crystal & symmetry & method & result \\
\hline
BiBr₄Sb₃Te₄ & #8 & r2SCAN+D3(BJ) & mean nearest-neighbour (NN) distance of antimony for a coordination number of 6 3.020 angstrom; mean nearest-neighbour (NN) distance of bismuth for a coordination number of 6 3.030 angstrom \\
Bi₃SSbSeTe₄ & #8 & r2SCAN+D3(BJ) & mean nearest-neighbour (NN) distance of antimony for a coordination number of 6 2.954 angstrom; mean nearest-neighbour (NN) distance of bismuth for a coordination number of 6 3.108 angstrom \\
As₃SbSe₂Y₆ & #5 & r²SCAN & mean nearest-neighbour (NN) distance of antimony for a coordination number of 6 3.006 angstrom; mean nearest-neighbour (NN) distance of arsenic for a coordination number of 6 2.897 angstrom \\
Ba4Sb3AsO14 & C2/m & r²SCAN & mean nearest-neighbour (NN) distance of antimony for a coordination number of 6 2.016 angstrom; mean nearest-neighbour (NN) distance of arsenic for a coordination number of 6 1.899 angstrom \\
As₃Bi₂Sb₄Se₃ & #2 & PBEsol & mean nearest-neighbour (NN) distance of antimony for a coordination number of 6 2.926 angstrom \\
Sc4AsSb2Bi & P2/m & r²SCAN & mean nearest-neighbour (NN) distance of antimony for a coordination number of 6 2.939 angstrom \\
Ca₂HfP₃SbZr & #6 & r²SCAN & mean nearest-neighbour (NN) distance of antimony for a coordination number of 6 2.943 angstrom; mean nearest-neighbour (NN) distance of phosphorus for a coordination number of 6 2.811 angstrom \\
AsSb₃Sn₄Sr₂ & #8 & r²SCAN & mean nearest-neighbour (NN) distance of antimony for a coordination number of 6 3.155 angstrom; mean nearest-neighbour (NN) distance of arsenic for a coordination number of 6 3.021 angstrom \\
BiSb₃SeTe₅ & #8 & r2SCAN+D3(BJ) & mean nearest-neighbour (NN) distance of antimony for a coordination number of 6 3.044 angstrom; mean nearest-neighbour (NN) distance of bismuth for a coordination number of 6 3.099 angstrom \\